DFT results

| Formula | Space group | Case | Method | Remark | Result |
|---|---|---|---|---|---|
| iron tetraboride (FeB4) | P63/mmc | (10-10) facet, thickness t = 9.9 Å | PBEsol+DMFT | - | largest lasting moment of a d shell in the paramagnet 1.073 μB; largest instantaneous moment of a d shell 1.989 μB; mass enhancement of the quasiparticles 1.808 |
| CsCo2P2 | I4/mmm | - | PBEsol+DMFT | - | largest lasting moment of a d shell in the paramagnet 0.123 μB; largest instantaneous moment of a d shell 1.397 μB; mass enhancement of the quasiparticles 1.248 |
| TiNbAl2 | P4/mmm | neutral Nb-site vacancy, 32 atoms per supercell | PBEsol+DMFT | - | largest lasting moment of a d shell in the paramagnet 0.189 μB; largest instantaneous moment of a d shell 1.727 μB |
| Mn2PtCu | F222 | - | PBEsol+DMFT | not the ground state | largest lasting moment of a d shell in the paramagnet 3.777 μB; largest instantaneous moment of a d shell 3.893 μB |
| YCr4Cu3O12 | Im-3 | - | PBEsol+DMFT | - | largest lasting moment of a d shell in the paramagnet 2.241 μB; largest instantaneous moment of a d shell 2.602 μB |
| Fe3Ni5 | Cmmm | Cu dopant on a Fe site (next to 4 Fe and 8 Ni), site fraction 1/12 | PBEsol+DMFT | - | largest lasting moment of a d shell in the paramagnet 2.490 μB; largest instantaneous moment of a d shell 2.720 μB |
| Cu2NiSnO4 | P2/m | Cd dopant on a Cu site (site 1 of 2), site fraction 1/8 | PBEsol+DMFT | - | largest lasting moment of a d shell in the paramagnet 1.891 μB; largest instantaneous moment of a d shell 1.924 μB |
| RhCo3 | Pm-3m | - | PBEsol+DMFT | - | largest lasting moment of a d shell in the paramagnet 0.731 μB; largest instantaneous moment of a d shell 1.639 μB |
| Ti3W5O16 | P1 | - | PBEsol+DMFT | - | largest lasting moment of a d shell in the paramagnet 0.172 μB; largest instantaneous moment of a d shell 1.238 μB |
| half-Heusler TiNiSb | - | - | PBEsol+DMFT | - | largest lasting moment of a d shell in the paramagnet 0.334 μB; largest instantaneous moment of a d shell 1.675 μB; mass enhancement of the quasiparticles 1.313 |
| WMoSTe3 | P21/m | atomically thin sheet, number of layers: 2 | PBEsol+DMFT | - | largest lasting moment of a d shell in the paramagnet 0.000 μB; largest instantaneous moment of a d shell 1.771 μB |
| SrCaNb2O6 | I-42m | Mg dopant on a Ca site, site fraction 1/4 | PBEsol+DMFT | - | largest lasting moment of a d shell in the paramagnet 0.245 μB; largest instantaneous moment of a d shell 1.499 μB |
| SrRh2B2 | Fddd | - | PBEsol+DMFT | - | largest lasting moment of a d shell in the paramagnet 0.023 μB; largest instantaneous moment of a d shell 1.209 μB; mass enhancement of the quasiparticles 1.032 |
| PVS4 | C2/m | atomically thin sheet, 1 ML | PBEsol+DMFT | - | largest lasting moment of a d shell in the paramagnet 1.555 μB; largest instantaneous moment of a d shell 2.226 μB |
| CrPt6Sb | P4/mmm | - | PBEsol+DMFT | - | largest lasting moment of a d shell in the paramagnet 3.844 μB; largest instantaneous moment of a d shell 4.011 μB |
| Ca5VO6 | C2/m | S dopant on an O site (site 1 of 2), site fraction 1/24 | PBEsol+DMFT | not the ground state | largest lasting moment of a d shell in the paramagnet 2.940 μB; largest instantaneous moment of a d shell 3.009 μB |
| vanadyl molybdate (VMoO5) | Cm | (010) facet, thickness t = 3.7 Å | PBEsol+DMFT | - | largest lasting moment of a d shell in the paramagnet 0.974 μB; largest instantaneous moment of a d shell 1.630 μB |
| PtNi2Ge4 | R-3m | - | PBEsol+DMFT | - | largest lasting moment of a d shell in the paramagnet 0.035 μB; largest instantaneous moment of a d shell 0.986 μB; mass enhancement of the quasiparticles 1.087 |
| TiWCo8Al2 | P3m1 | - | PBEsol+DMFT | - | largest lasting moment of a d shell in the paramagnet 0.476 μB; largest instantaneous moment of a d shell 1.611 μB |
| Hf8FeCoZn2 | I4/mmm | - | PBEsol+DMFT | - | largest lasting moment of a d shell in the paramagnet 0.551 μB; largest instantaneous moment of a d shell 1.722 μB; mass enhancement of the quasiparticles 1.516 |
| ZrTiZn4 | F-43m | - | PBEsol+DMFT | - | largest lasting moment of a d shell in the paramagnet 1.134 μB; largest instantaneous moment of a d shell 1.979 μB |
| V2CrB6 | P6/mmm | - | PBEsol+DMFT | - | largest lasting moment of a d shell in the paramagnet 0.713 μB; largest instantaneous moment of a d shell 2.010 μB; mass enhancement of the quasiparticles 1.553 |
| PtNi3 | C2/m | (010) facet, thickness t = 5.2 Å | PBEsol+DMFT | - | largest lasting moment of a d shell in the paramagnet 0.775 μB; largest instantaneous moment of a d shell 1.056 μB; mass enhancement of the quasiparticles 2.788 |
| VSn2PtSe8 | P2/m | N dopant on a Se site (next to 1 Pt and 2 Sn), site fraction 1/16 | PBEsol+DMFT | - | largest lasting moment of a d shell in the paramagnet 1.372 μB; largest instantaneous moment of a d shell 2.125 μB |